Q: What does r2SCAN+rVV10 give for h-BN-like ZnO with 8.33% Ga and 4.17% compensating vacancies on the cation sublattice, constrained to be planar (stress-free, one quasi-random Zn42Ga4O48 cell)?
A: The effective coordination number of zinc is 4.4, the average bond distance of Zn to its bonded neighbors is 2.018 Å, the effective coordination number of gallium is 4.5, the average bond distance of Ga to its bonded neighbors is 1.917 Å, the effective coordination number of oxygen is 4.2 and the average bond distance of O to its bonded neighbors is 2.007 Å.